{"compound": "phosphorus interstitial at site 2 (3 Zr and 3 Si neighbours) in an amorphous Zr0.50Si0.50 contact layer on silicon (sample 2)", "method": "a tunnelling model on r²SCAN (VASP, relaxed)", "log10 of the contact resistivity in Ω cm²": -9.03}
{"compound": "Si0.5Ge0.5/amorphous Ti0.62(Si,Ge)0.38 interface (sample 1) with As in place of Si at site 2 of layer 4 (neighboring atoms: 2 Ge and 2 Si)", "method": "r²SCAN (VASP, relaxed, k points: 4)", "segregation energy from the bulk [eV]": -0.606, "shift of the electron barrier [eV]": -0.652, "volume added by the dopant [Å³]": 0.872}
{"compound": "oxygen on Mg(0001) at -1% strain", "method": "PET-MAD (a learned potential)", "O adsorption energy at 1/4 ML [eV]": -5.55, "O adsorption energy from 1/4 to 1/2 ML [eV]": -5.78, "O adsorption energy from 1/2 to 1 ML [eV]": -5.75, "upright O vibration at 1/4 ML [cm⁻¹]": 267}
{"compound": "atomic oxygen on a +8% strained Pt(111) surface", "method": "BEEF-vdW (VASP)", "O adsorption energy at 1/4 ML [eV]": -1.57, "O adsorption energy from 1/4 to 1/2 ML [eV]": -1.19, "O adsorption energy from 1/2 to 1 ML [eV]": -0.576, "change in work function at 1/4 ML [eV]": 0.19, "upright O vibration at 1/4 ML [cm⁻¹]": 320}